DFT results

According to RPBE//rev-vdW-DF2, the reaction CH3NH* → CH3N* + H* on Si-terminated tetragonal MoSi2(112) has an activation barrier from the adsorbed reactant of 1.88 eV.